DFT results

Compound	Symmetry	Case	Theory	Remark	Result
orthorhombic BaGeO$_3$	-	antimony substituting for germanium ($\mathrm{Sb_{Ge}}$), at the defect's most favorable μ limit	r2SCAN with HSE06 band edges	-	formation energy with Fermi level at valence band top (charge +1) -1.72 eV; formation energy with Fermi level at valence band top (charge 0) 1.84 eV; formation energy with Fermi level at valence band top (charge -1) 5.62 eV
orthorhombic CoRu$_4$Ir	Amm2	Ir-193 Mossbauer data	r2SCAN	-	quadrupole splitting (Ir) -0.02 mm/s
monoclinic AuPS$_2$	Cm	-	r2SCAN+rVV10	-	field gradient Vzz (Au) 32.0 ×10²¹ V/m²; field gradient's asymmetry (Au) 0.13; quadrupole coupling size (Au) 424 MHz; highest NQR line (Au) 213 MHz
Mg2IrSn	P63/mmc	-	r2SCAN	-	field gradient Vzz (Ir) -5.75 ×10²¹ V/m²; field gradient's asymmetry (Ir) 0.00
orthorhombic VNiRuIr	Pmmm	Ir-193 Mossbauer data	r2SCAN	-	quadrupole splitting (Ir) 1.90 mm/s; field gradient Vzz (Ir) 12.3 ×10²¹ V/m²; field gradient's asymmetry (Ir) 0.18
MgRhF6	P312	-	r2SCAN	-	rms displacement at 298 K (Mg, c) 0.082 Å; rms displacement at 298 K (Mg, perpendicular to c) 0.090 Å; rms displacement at 298 K (Rh, c) 0.071 Å; rms displacement at 298 K (Rh, perpendicular to c) 0.076 Å; rms displacement at 298 K (F, c) 0.108 Å; rms displacement at 298 K (F, perpendicular to c) 0.104 Å
tetragonal SrMgSbF	P4/nmm	missing fluorine atom ($\mathrm{v_{F}}$)	DD-RSH-CAM	-	transition level above valence band (+1/0) 1.45 eV; transition level below conduction band (+1/0) 0.53 eV
orthorhombic ZrTi$_2$O	Cmmm	neutral missing zirconium atom ($\mathrm{v_{Zr}}$), Zr-rich regime	r2SCAN	ends as Ti on Zr's site beside a vacancy of Ti	change of net moment 0.0 μB